DFT results

Formula, System, Theory, Remark, Base-10 logarithm of the per-bond Eyring rate in s⁻¹ at 80 °C and a pre-associated etchant concentration of 1 mol L⁻¹
"rupture of the Si–N linkage of Si(NH₂)₃-NH₂, a molecular model of silicon nitride, by F⁻ together with NH₄⁺ in aqueous medium", "1 M pre-complexed etchant, +3 explicit H2O, associative route", r²SCAN-D4/SMD//B3LYP-D4, this method missed its lab check; the change with temperature is unreliable; ωB97M-V's Si-N barriers are far below those from measured etch rates, 6.0